Ga diffusion within the Σ5 symmetric tilt grain boundary with (210) boundary plane and [001] tilt axis in fcc Al; RPBE (remark: the same calculation in r2SCAN missed its lab check; may depend on the cell's width); barrier to gallium migration by an interstitial or interstitialcy mechanism along [1-20]: 0.60 eV
monoclinic HfO2 [P21/c, No. 14], N_{i}–N_{i} pair, charge +1, spin 1/2, about C1 symmetry, nucleus: N with 1 N at 1.31 Å, 1 O at 1.44 Å and 3 Hf at 2.31 to 2.64 Å, part of the defect, 1.31 Å from the atom with the most spin; DD-PBE0 on HSE06 geometries (remark: this charge is never the stable one); isotropic ¹⁴N hfcc: 20.4 MHz; dipolar hyperfine coupling T of ¹⁴N (A∥ = A_iso + 2T): 17.4 MHz; e²Qq/h (¹⁴N): 5.65 MHz; local spin population from Voronoi analysis: 0.284 electrons
low-density amorphous InGaZnO4 (5.24 g/cm³), O atom (bonded to 1 Ga and 3 Zn at 1.95 to 2.12 Å), no defects, quench #8; LAK on r2SCAN geometries (remark: such values missed their lab check; a learned potential made the glass); ¹⁷O QCC (C_Q): -2.46 MHz
Si30C10O55H30 model of organosilicate glass (SiCOH) with a methyl-to-silicon ratio of 1:3, reaction Si-O + NH3 → Si-NH2 + H-O of one molecule with one Si-O bond, for one representative 1.62 Å Si–O bond, attacked Si coordinated by 4 O, leaving O by 2 Si, Si–O–Si angle 137°; r2SCAN on r2SCAN+rVV10 geometries (remark: barely checked against measurements; the glass is a bond-switching model; probably about 0.2 eV too low, to judge by coupled cluster on molecules); transition-state energy relative to the gas-phase molecule and pristine glass: 1.81 eV; activation barrier ΔE‡ referenced to the molecule's most stable precursor state at the bond: 1.92 eV
reaction 2 Rh(CH2CHCH2)3(g) + 9 AlH3(N(CH3)3)(g) → Rh2Al9(s) + 9 N(CH3)3(g) + 9 C2H4(g) + 21/2 H2(g); rev-vdW-DF2 (remark: this method missed its lab check, putting depositions too far uphill); reaction energy without zero-point or thermal corrections: -5.02 eV; ΔrG at 200 °C, pi = 1 bar for every gas: -16.56 eV; ΔrG at 300 °C, pi = 1 bar for every gas: -18.87 eV; ΔrG at 400 °C, pi = 1 bar for every gas: -21.18 eV
Zr [P63/mmc], Ti on Zr's site; PBEsol on r2SCAN geometries (remark: not checked against measurements); heat of solution of Ti from bulk titanium: 0.19 eV
AlN(10-10), with one OH on each top Al and one H on each top N, after replacing 4.3 OH per nm² by Cl, reaction OH(surface) + 1/2 Cl2(g) → Cl(surface) + 1/2 O2(g) + 1/2 H2(g), simulation cell with a 0.93 nm² cross-section parallel to the surface; HSE06//r2SCAN+rVV10 (remark: not checked against measurements; the starting surface has a lower form); avg. reaction energy, zero to current coverage: 1.54 eV
the gas-phase reaction Ir(Me-amd)(CO)2 → Ir(CO)2 + Me-amd, Me-amd: N,N'-dimethylacetamidinato; a collision-limit estimate on ωB97M(2)//PBE0-D3(BJ) (remark: not checked against measurements; spin-orbit coupling is treated only roughly); upper limit of log10 k∞ (k∞ in s⁻¹) at 200 °C: -29.4; upper limit of log10 k∞ (k∞ in s⁻¹) at 300 °C: -20.9; upper limit of log10 k∞ (k∞ in s⁻¹) at 400 °C: -14.9
gaseous CF3CH2⁻, singlet, anion of: 2,2,2-trifluoroethyl radical; ωB97X-D3(BJ); net charge on the CH2 group from Hirshfeld population analysis: -0.54 e; partial charge (Hirshfeld) of the C not bound to any H: 0.09 e; minimum Hirshfeld charge on a single F atom: -0.23 e; most positive Hirshfeld charge on a single F atom: -0.16 e
gas-phase dissociation Cu(nacnac)(NH3) → Cu(nacnac) + NH3, nacnac: N,N'-dimethyl-2,4-pentanediiminato; ωB97M-V//ωB97X-D3(BJ) (remark: not checked against measurements); bond strength (BDE, 0 K): 0.73 eV
clean Cu(111), tetrakis(dimethylamido)zirconium adsorbed on a full inhibitor layer of acetic acid (bound by AcOH → C2H3O2* + ½ H2; 6.7 per nm²), cell footprint 1.48 nm²; r2SCAN+rVV10; minimum molecule–inhibitor H–H distance: 2.24 angstrom; precursor Zr height above the top non-hydrogen atom of the undisturbed layer: 3.7 angstrom; net charge of the adsorbed molecule by Bader charge analysis: 0.02 e
Te on Se's site in free-standing monolayer PdSe2 (pentagonal); hybrid DFT (HSE06) (remark: such sites, shapes and spins missed their lab check); total spin magnetisation (q = 0): 0.0 Bohr magnetons; nearest-neighbour Te–Se distance in charge state 0: 2.54 angstrom; Te Bader charge, charge state 0: 0.33 e
Si3 W5 [I4/mcm, No. 140], single Si self-diffusion hop by the vacancy mechanism, diffusion step between symmetry-related 8h Si positions 3.33 Å apart, shift of -0.16, -0.16, -0.5 in fractions of a, b, c; RPBE (remark: not checked against measurements); migration energy Em: 2.49 eV
4H-SiC [P63mc, No. 186], Cr_{Si} defect, 4H host, nearly Cs-symmetric S = 3/2 center at the silicon k site, net charge -1; DD-PBE0 on HSE06 geometries; total spin population on the C atoms: 0.01 electrons; total spin population on the Cr atoms: 2.75 electrons; total spin population on the Si atoms: 0.24 electrons
amorphous WO3 with 4.1 OH per nm² (a model of tungsten's native oxide), reaction AcOH → OAc* + H* (by O-H scission; AcOH = acetic acid), 1.46 nm² cell; ωB97M-V//r2SCAN+rVV10 (remark: not checked against measurements; one patch of a glass that a learned potential made); reaction energy to the adsorbed products, relative to the separated reactants: -0.82 eV
freestanding (101)-oriented Hf0.5Zr0.5O2 thin film 8 cation layers thick, cut from the ferroelectric orthorhombic Pca2_1 phase, P ∥ c, alternating Hf/Zr planes, 4 H2O(ads) per face and 1 H⁺ moved (P+ face → P− face) per 37 Å²; r2SCAN+rVV10 (remark: not checked against measurements); layer-averaged bond length for cation layer 7 (layer 1 at the positive polar face): 2.139 angstrom; layer-averaged bond length for cation layer 8 (layer 1 at the positive polar face): 2.137 angstrom
adsorbed SiH3Br on Si-terminated tetragonal WSi2(112); rev-vdW-DF2 (remark: this method missed its lab check); binding energy to the surface (negative if bound): -0.40 eV; reaction energy to form it from the gases SiH4, HBr and H2: -1.13 eV
β-Si3N4, Y_{Si} defect, charge -2, spin 1/2, about Cs symmetry, nucleus: Si with 4 N at 1.70 to 1.74 Å, 5.29 Å from the atom with the most spin, mean of 2 alike; r2SCAN on HSE06 geometries (remark: this charge is never the stable one); local spin population from Voronoi analysis: 0.007 electrons
post-reactive complex for Rh(CH2CHCH2)3 + SiH2Cl2 → Rh(CH2CHCH2)2Cl + SiH2ClCH2CHCH2 (ligand exchange, gas phase), total electron spin 0; ωB97X-D3(BJ); d(Si–C) for the bond formed by the reaction: 1.87 angstrom; Mayer bond order (MBO) of the Si–C bond created during the reaction: 1.05
thermal ALD of IrSi on Si-terminated IrSi(011) (axes b < a < c) from Ir(C2H4)2Cp, then SiH3N(CH3)2, doses: 10 Pa for 2 s then 100 Pa for 10 s, with 5 s purges; a mean-field microkinetic model on optB88-vdW//rev-vdW-DF2 (worse than guessing on published processes) (remark: this model missed its lab check; growth from the precursor alone may be false; the model has no sink for the precursor's carbon, so any that stays limits growth; no growth of IrSi, with solid C favoured; that may be false, as this functional puts deposition too far uphill); net GPC (Ir, 200 °C): 0.011 atoms/nm²; net GPC (Si, 200 °C): 0.018 atoms/nm²
clean Ru(0001), isopropoxodimethylaluminium adsorbed on a full inhibitor layer of butanethiol (bound by BuSH → C4H9S* + ½ H2; 5.7 per nm²), cell footprint 1.57 nm²; optB88-vdW//r2SCAN+rVV10 (remark: not checked against measurements); molecular adsorption energy (negative if bound): -0.58 eV
model structure 2 for Si3N4 capped with SiO2, Si atom (bonded to 3 N at 1.76 to 1.80 Å; 0.0 Å from the defect's centre; 2.4 Å into the amorphous Si3N4 from the interface) at a Si dangling bond (backed by three N) (charge 0; spin moment 1 μB; 2.4 Å into the amorphous Si3N4 from the interface) in a stack; hybrid DFT (HSE06) (remark: one small model of the interface); ground-state IAO charge of Si: 1.08 e
Au(C2H4O2)(OH)(H2O)2²⁺ (aq), square planar, singlet, ligand bound by 1 carboxyl O, protonated at carboxyl O; ligand, in any protonation state: acetate; ωB97M-V/SMD//B3LYP-D4 with no outer waters; energy of the highest occupied molecular orbital: -12.003 eV; lowest unoccupied molecular orbital (LUMO) energy (state may be diffuse): -2.376 eV; Gibbs energy of solvation in a continuum solvent: -934.5 kJ/mol; dipole moment in the center-of-mass frame: 5.51 D
a-InGaZnO (In:Ga:Zn = 2:1:3), Zn atom (bonded to 5 O; 2.63 Å from the defect) at interstitial H (charge -1; as H on metal; nearest metals Ga at 1.6 Å, Ga at 2.0 Å, Zn at 2.6 Å, Zn at 3.1 Å and In at 3.3 Å); DFT (r2SCAN) (remark: such values missed their lab check; a learned potential made the glass; usually not the lowest form at this charge); ⁶⁷Zn quadrupole coupling constant (C_Q): -22.8 MHz; EFG asymmetry parameter η: 0.29